Simulation summary

ZnCd3S2Te2(11-20) surface (space group P3m1, No. 156), 10.7 Å slab / r2SCAN+SOC (remark: doubtful: it includes the strain energy of another functional's geometry) / E_surf 0.25 J m-2
Ag2SiSe3(100) surface (space group Cmc2_1, No. 36), 12.0 Å slab / LAK (remark: doubtful: it includes the strain energy of another functional's geometry) / E_surf 0.19 J m-2